Computed values

When a (10-10)-oriented surface of WNi2 [P6/mmm] (7.0 Å thick layer) is calculated with AM05, the γ_surf is 3.31 J/m². We ran DFT-r2SCAN on the (110) surface of HgS [P42/mnm] (12.7 Å film) and found that its electron affinity (EA) is 5.13 eV. When LiFeC2O6 [R-3] is calculated with DFT-HSE06 (remark: not the ground state), the computed largest eigenvalue gap in the neighborhood of the Fermi level is 3.368 eV, the computed highest occupied to lowest unoccupied eigenvalue gap is 3.368 eV and the maximum local spin moment is 4.231 μ_B. We ran DFT-PBEsol on Ta substituting for Sc in YScPd [P31m] (1 in 9) and found that its ΔE_sub is 1.29 eV. We ran DFT-HSE06 on a neutral Cu vacancy in Na2CuAs [Cmcm] (32-atom cell, from the pure elements) (remark: doubtful: it includes the strain energy of another functional's geometry) and found that its E_form is 1.35 eV. We ran DFT-HSE06 on a (0 1 0)-oriented surface of In6Ga2Bi [C2/m] (4.7 Å thick layer) and found that its WF is 3.84 eV. When Ni3AgAl4 [Im-3m] is calculated with r²SCAN+rVV10, the average volume per atom is 12.7 Å^3/atom. We ran DFT (LDA) on a substitutional Cl impurity at the O site (Cl_O) in Ca6Mg2O [Fm-3m] (1/4 substitution) and found that its D(E) averaged from about 0.4 eV below to about 0.4 eV above EF is 0.842 states/eV per atom. When a (1 0 0)-oriented surface of SrIr2Ge2 [I4/mmm] (4.2 Å thick layer) is calculated with DFT-PBEsol, the γ_surf is 1.50 J/m². When NbPtGe [P21/m] is calculated with DFT-HSE06, the D(E) averaged from about 0.4 eV below to about 0.4 eV above EF is 0.362 states/eV per atom. When Mg4Zn4S5Se3 [P3m1] is calculated with r²SCAN+rVV10, the computed largest eigenvalue gap in the neighborhood of the Fermi level is 2.200 eV and the computed highest occupied to lowest unoccupied eigenvalue gap is 2.200 eV. When 1T-NbSe2 [P-3m1] is calculated with DFT (LDA), the D(E) averaged from about 0.4 eV below to about 0.4 eV above EF is 0.558 states/eV per atom. When a (1 1 0)-oriented surface of Mo4Cr5 [I4/mmm] (12.6 Å thick layer) is calculated with DFT (LDA), the WF is 4.54 eV. When a (0 0 1)-oriented surface of FeNi3P2 [C2/c] (10.3 Å thick layer) is calculated with DFT-r2SCAN (remark: doubtful), the WF is 4.72 eV. When a (10-11)-oriented surface of Co3Ni2 [R-3m] (8.5 Å thick layer) is calculated with DFT-r2SCAN, the net spin moment is 1.41 μ_B/atom. When a substitutional Te impurity at the Mg site (Te_Mg) (12-fold site) in MgB7 [C2/m] (1/8 substitution) is calculated with r²SCAN+rVV10 (remark: doubtful), the computed highest occupied to lowest unoccupied eigenvalue gap is 0.040 eV. When In3GaAl2P6 [Cm] is calculated with r²SCAN+D3(BJ), the computed bandgap is 1.78 eV. When a substitutional Ag impurity at the Pd site (Ag_Pd) (next to 2 Pd, 6 Ru and 4 Ta) in Ta2Ru3Pd3 [Pmmm] (1/12 substitution) is calculated with DFT-PBEsol, the D(E) averaged from about 0.4 eV below to about 0.4 eV above EF is 0.724 states/eV per atom. We ran rVV10 on a neutral S interstitial in ZrMoS4 [P-3m1] (48-atom cell, from the pure elements) (remark: doubtful: the cells may differ in a second way, such as a distortion that only some of them made, so their differences needn't come from the stated change) and found that its E_form is 1.37 eV. We ran DFT-PBEsol on Ba3Zn2Ge4 [C2/m] and found that its lowest q = 0 optical phonon frequency ν_opt (minus sign if imaginary) is 43.91 cm^-1. We ran DFT-HSE06 on a substitutional Pd impurity at the Pt site (Pd_Pt) in TiNb2Pt [P4_2/mmc] (1/8 substitution) and found that its D(E) averaged from about 0.4 eV below to about 0.4 eV above EF is 0.555 states/eV per atom. We ran r²SCAN+SOC on a neutral Pd antisite on the Ru site (Pd_Ru) in V6RuPd [Pm-3] (supercell of 32 atoms) and found that its D(E) averaged from about 0.4 eV below to about 0.4 eV above EF is 0.970 states/eV per atom. We ran DFT-r2SCAN on a substitutional Ti impurity at the Nb site (Ti_Nb) in Nb2MoZn [P4/mmm] (1/16 substitution) and found that its D(E) averaged from about 0.4 eV below to about 0.4 eV above EF is 0.533 states/eV per atom. We ran r²SCAN+rVV10 on ZrSnTe4 [Cmc2_1] and found that its formation energy from the elements is -0.64 eV atom⁻¹.